{"compound": "a-SiO2 with a surface OH coverage of 4.1 per nm²", "system": "reaction Mo(cht)(CO)3 → Mo(cht)(CO)2* + CO (Mo(cht)(CO)3 = tricarbonyl(cycloheptatriene)molybdenum), 1.45 nm² slab cell, gas phase at 10 Pa", "method": "transition-state theory on rev-vdW-DF2//r2SCAN+rVV10", "remark": "this method missed its lab check on sticking probabilities; one patch of a glass that a learned potential made; the slab has a lower form", "Arrhenius activation energy for reaction from the adsorbed state (250 °C) [eV]": 1.84, "common logarithm of the forward reaction rate coefficient (per second, from the adsorbed state) at 250 °C": -3.6, "log10(k_−1/s⁻¹) for the reverse step at 250 °C": 10.1, "base-10 logarithm of the reactive sticking coefficient, 250 °C": -13.9}